ωB97X-D3(BJ) predicts that the gas-phase conversion of Ti(CH₃)Cl₃ to Ti(SiHCl₂)Cl₃ via silylation by SiH₂Cl₂ with release of CH₄ has a Ti-Si distance (new bond, first product) of 2.50 Å, a Ti-Si Mayer BO (bond formed, product 1) of 0.93, a Hirshfeld partial charge on the Ti atom of the first product of 0.35 e, a length of the newly formed H–C bond in the second product of 1.10 Å and a Mayer bond order (MBO) of the newly formed H–C bond in the second product of 1.00.